NiYSi$_{2}$ (R$\bar{3}$m) | r2SCAN+rVV10 | D(E) averaged from about 0.2 eV below to about 0.2 eV above E$_{F}$: 0.296 states/eV per atom | average electron speed at the Fermi level: 6.515 10⁵ m/s | directionally averaged bare plasma frequency: 4.659 eV | ħω_p,ab: 4.819 eV | Drude plasma energy ħω_p along the c axis: 4.321 eV | ρ$_{0λ}$ averaged over transport directions: 15.70 10⁻¹⁶ Ω m²
Mo$_{3}$Nb (Immm) | LDA | D(E) averaged from about 0.2 eV below to about 0.2 eV above E$_{F}$: 0.509 states/eV per atom | average electron speed at the Fermi level: 7.205 10⁵ m/s
SrCuZn (P4/nmm) | optB88-vdW | D(E) averaged from about 0.2 eV below to about 0.2 eV above E$_{F}$: 0.579 states/eV per atom
Ag$_{4}$Rh (I4/m), uniaxially strained by -1.2% along [001] | HSE06 | D(E) averaged from about 0.2 eV below to about 0.2 eV above E$_{F}$: 0.289 states/eV per atom | strain energy per atom: 0.376 meV per atom | longitudinal stress in uniaxial tension (+) or compression (−): -0.674 GPa
SnAg$_{2}$Au$_{2}$Sb (R3m) | rev-vdW-DF2 | D(E) averaged from about 0.2 eV below to about 0.2 eV above E$_{F}$: 0.326 states/eV per atom
Pt$_{2}$Ta$_{5}$V (P$\bar{4}$m2) | r²SCAN | D(E) averaged from about 0.2 eV below to about 0.2 eV above E$_{F}$: 0.845 states/eV per atom | near-E$_{F}$ spin polarization: 16.44 % | maximum local spin moment: 1.219 μ_B
tantalum monosulfide (P6$_{3}$/mmc) | PBEsol+SOC | D(E) averaged from about 0.2 eV below to about 0.2 eV above E$_{F}$: 0.610 states/eV per atom
PbSnSi (Imm2) | AM05 | D(E) averaged from about 0.2 eV below to about 0.2 eV above E$_{F}$: 0.199 states/eV per atom
LaSr$_{2}$Ba (P4/mmm) | r²SCAN | D(E) averaged from about 0.2 eV below to about 0.2 eV above E$_{F}$: 1.318 states/eV per atom | average electron speed at the Fermi level: 1.873 10⁵ m/s | VRH shear modulus G: 7.23 GPa | VRH Young's modulus: 18.44 GPa | second-order elastic constant C$_{11}$: 23.15 GPa | second-order elastic constant C$_{12}$: 8.63 GPa
In$_{2}$Cu$_{3}$Ge (P6/mmm), using the Ni$_{3}$In$_{2}$Ge cell parameters | OFR2 | D(E) averaged from about 0.2 eV below to about 0.2 eV above E$_{F}$: 0.368 states/eV per atom
Rh$_{2}$LaP$_{2}$ (I4/mmm) | HSEsol | D(E) averaged from about 0.2 eV below to about 0.2 eV above E$_{F}$: 0.555 states/eV per atom
Ti3Ru (Immm), -1% biaxial strain in the (001) plane | HSE06 | D(E) averaged from about 0.2 eV below to about 0.2 eV above E$_{F}$: 0.741 states/eV per atom | average electron speed at the Fermi level: 3.190 10⁵ m/s | strain energy per atom: 3.462 meV per atom | mean biaxial stress (tension positive): -3.498 GPa
Ir$_{2}$ZrCa (P4/mmm), under biaxial strain of -4.5% in the (001) plane, other dimensions fixed | r²SCAN | D(E) averaged from about 0.2 eV below to about 0.2 eV above E$_{F}$: 0.303 states/eV per atom | strain energy per atom: 83.55 meV per atom | mean biaxial stress (tension positive): -17.28 GPa
CuSn2 (Pnnm) | HSE06 | D(E) averaged from about 0.2 eV below to about 0.2 eV above E$_{F}$: 0.304 states/eV per atom
ordered In$_{0.5}$Ga$_{0.5}$ (Cmcm) | PBEsol | D(E) averaged from about 0.2 eV below to about 0.2 eV above E$_{F}$: 0.414 states/eV per atom | average electron speed at the Fermi level: 11.66 10⁵ m/s
hexagonal osmium diboride | r2SCAN+SOC | D(E) averaged from about 0.2 eV below to about 0.2 eV above E$_{F}$: 0.293 states/eV per atom
Al$_{3}$Pt$_{4}$La (R$\bar{3}$m) | LDA | D(E) averaged from about 0.2 eV below to about 0.2 eV above E$_{F}$: 0.287 states/eV per atom
Ga$_{5}$IrLa (P4/mmm) | LDA | D(E) averaged from about 0.2 eV below to about 0.2 eV above E$_{F}$: 0.310 states/eV per atom
In$_{3}$NPAs (P3m1), pressurized to 1 GPa | HSEsol | D(E) averaged from about 0.2 eV below to about 0.2 eV above E$_{F}$: 0.080 states/eV per atom
AuMo$_{2}$C (R$\bar{3}$m), using the Nb$_{2}$AuC cell parameters | WC | D(E) averaged from about 0.2 eV below to about 0.2 eV above E$_{F}$: 0.723 states/eV per atom | average electron speed at the Fermi level: 3.675 10⁵ m/s
Ti2MoNbRu4 (P4/mmm) | optPBE-vdW | D(E) averaged from about 0.2 eV below to about 0.2 eV above E$_{F}$: 1.140 states/eV per atom
CuRhTiSi$_{2}$ (I$\bar{4}$m2) | PBEsol | D(E) averaged from about 0.2 eV below to about 0.2 eV above E$_{F}$: 0.432 states/eV per atom | VRH shear modulus G: 41.11 GPa | VRH Young's modulus: 114.5 GPa | second-order elastic constant C$_{11}$: 191.2 GPa | second-order elastic constant C$_{12}$: 185.4 GPa | second-order elastic constant C$_{13}$: 135.1 GPa
Au3BiSe4 (C2/m), on the lattice of Ag3BiSe4 | r²SCAN | D(E) averaged from about 0.2 eV below to about 0.2 eV above E$_{F}$: 0.269 states/eV per atom
AlYLaMg (F$\bar{4}$3m) | PBEsol | D(E) averaged from about 0.2 eV below to about 0.2 eV above E$_{F}$: 0.687 states/eV per atom | average electron speed at the Fermi level: 2.771 10⁵ m/s | VRH shear modulus G: 31.90 GPa | VRH Young's modulus: 79.13 GPa | second-order elastic constant C$_{11}$: 70.87 GPa | second-order elastic constant C$_{12}$: 40.73 GPa
Sn2TaSe4Te2 (P3m1) | BEEF-vdW | D(E) averaged from about 0.2 eV below to about 0.2 eV above E$_{F}$: 0.449 states/eV per atom
MnPd2Pb (Fm-3m), +1.2% biaxial strain in the (001) plane | LDA | D(E) averaged from about 0.2 eV below to about 0.2 eV above E$_{F}$: 0.575 states/eV per atom | average electron speed at the Fermi level: 5.341 10⁵ m/s | near-E$_{F}$ spin polarization: -7.61 % | maximum local spin moment: 3.936 μ_B
Ir$_{3}$W (Pm$\bar{3}$m) | HSE06 | D(E) averaged from about 0.2 eV below to about 0.2 eV above E$_{F}$: 0.486 states/eV per atom | average electron speed at the Fermi level: 5.898 10⁵ m/s
VHfS$_{2}$Se$_{2}$ (C2/m) | rev-vdW-DF2 | D(E) averaged from about 0.2 eV below to about 0.2 eV above E$_{F}$: 0.481 states/eV per atom | near-E$_{F}$ spin polarization: 82.53 % | maximum local spin moment: 1.109 μ_B
RhPdBaGe$_{2}$ (I$\bar{4}$m2) | optB86b-vdW (remark: doubtful: it relaxed to a cell whose proportions differ from the given one's by over 8%) | D(E) averaged from about 0.2 eV below to about 0.2 eV above E$_{F}$: 0.765 states/eV per atom
Co$_{4}$Pd$_{3}$Ni (C222) | r²SCAN | D(E) averaged from about 0.2 eV below to about 0.2 eV above E$_{F}$: 0.749 states/eV per atom | near-E$_{F}$ spin polarization: -67.86 % | maximum local spin moment: 2.124 μ_B
1T-NbTe2 (P-3m1) | HSE06+D3(BJ) | D(E) averaged from about 0.2 eV below to about 0.2 eV above E$_{F}$: 0.494 states/eV per atom | average electron speed at the Fermi level: 5.873 10⁵ m/s
ZrZn (P4/nmm) | vdW-DF-cx | D(E) averaged from about 0.2 eV below to about 0.2 eV above E$_{F}$: 0.720 states/eV per atom | average electron speed at the Fermi level: 3.686 10⁵ m/s